We ran r²SCAN + Landauer transport on Ru on the Al site at the Σ3 (112)[11̄0] symmetric tilt grain boundary of CsCl-type RuAl (with 2.29 solute atoms per square nanometre) (remark: this method missed its lab check on pure metals' clean boundaries; may not be converged) and found that its excess specific resistance relative to the clean boundary is 0.479 fΩ m², its specific resistance (resistance × area) is 1.13 fΩ m², its mean electron reflectance is 60.8 % and its Landauer G/A is 0.5360 ×10¹⁵ S/m².
When orthorhombic PtNbSi in Pnma (r2SCAN-optimized geometry with lattice parameters b < a < c) is calculated with HSE06 + Boltzmann transport with a constant relaxation time (remark: the same calculation in r2SCAN missed its lab check on Hall coefficients for a constant mean free path), the ordinary low-field Hall coefficient R_H for B ∥ a at 295 K (negative for electrons) is -2.68 ×10⁻¹⁰ m³/C, the ordinary Hall coefficient R_0 at 295 K in a weak field parallel to b (negative for electron-like carriers) is -6.92 ×10⁻¹⁰ m³/C, the ordinary weak-field Hall coefficient at 295 K with the field along the c axis (negative for electron-like carriers) is 0.986 ×10⁻¹⁰ m³/C and the orientationally averaged weak-field ordinary Hall coefficient at 295 K is -2.87 ×10⁻¹⁰ m³/C.
When a Zn atom (bonded to 4 O; to 5 O without the defect; 2.62 Å from the defect) at interstitial H (charge +1; as a hydroxyl; nearest metals Zn at 2.5 Å, In at 2.6 Å, Zn at 2.6 Å, Ga at 2.7 Å and Zn at 2.9 Å) in amorphous InGaZnO4 of low density (5.53 g/cm³) is calculated with LAK on r²SCAN geometries (remark: such values missed their lab check; a learned potential made the glass; the structure isn't a minimum in HSE06; includes a lasting rearrangement of the glass), the ⁶⁷Zn NMR quadrupolar coupling parameter C_Q is 19.0 MHz.
We ran HSE06 ΔSCF on r²SCAN geometries on a Zn atom (with a share of the trapped electrons; neighbours O at 1.94, 1.98 and 2.00 Å; nearest metal Zn at 2.50 Å; 1.76 Å from the defect) at an O vacancy holding one H (charge -1; as H on metal; the missing O was bonded to 4 Zn; nearest metals Zn at 1.6 Å, Zn at 1.8 Å, Zn at 1.9 Å, Zn at 2.1 Å and Zn at 2.9 Å) in amorphous GaZnO_x (Ga/Zn = 1/2) (remark: not checked against measurements; a learned potential made the glass; it may ionize in a larger cell; metals trap two of the electrons, and in HSE06 such forms are almost never as stable as charge +1; without the cell's charged background, about 0.2 eV higher per unit of positive charge) and found that its Zn 2p core-level binding energy shift relative to the Zn average in the defect-free film is -0.71 eV.
When a slab model of the orthorhombic Pca21 Hf₀.₅Zr₀.₅O₂ (001) surface (free-standing, 4 cation layers) (polar c axis, alternating Hf/Zr planes, 1 × (F⁻ added to the positive face, O → F on the negative face) per 26 Å² surface cell) is calculated with r²SCAN+rVV10 (remark: not checked against measurements), the effective coordination number in cation layer 1, counted from the positively polarized surface is 5.3, the effective coordination number in cation layer 2, counted from the positively polarized surface is 6.9, the effective coordination number in cation layer 3, counted from the positively polarized surface is 6.6 and the effective coordination number in cation layer 4, counted from the positively polarized surface is 5.8.
We ran r²SCAN+rVV10 on wurtzite Al₀.₆₇Sc₀.₃₃N alloyed with Ga at 16.7% of the cation sites ((0001) film, -3% biaxial strain, one Al₂₄Sc₁₆Ga₈N₄₈ SQS) and found that its V/N_cation is 22.72 Å3, its c-to-a ratio is 1.644, its mean internal coordinate u is 0.3780 and its (σ_xx + σ_yy)/2 with z along the plane normal, tensile positive is -10.1 GPa.
When SiH₃CH₃ adsorbed on Ni-terminated δ-Ni₂Si(100) (axes b < a < c) is calculated with RPBE//rev-vdW-DF2 (remark: the same calculation in rev-vdW-DF2 missed its lab check), the adsorbate binding energy (negative = attractive) is -1.05 eV and the E_f [CH₄(g)/SiH₄(g)/H₂(g) reference] is -0.73 eV.
We ran r2SCAN meta-GGA on the chlorine-containing Σ = 7 (321)[1̄11] symmetrical tilt boundary in face-centred cubic Cu (with 1.05 solute atoms per square nanometre) (remark: this method missed its lab check) and found that its solute segregation energy from its most stable site in bulk Cu to the most favourable segregation site (negative for exothermic segregation) is -1.03 eV.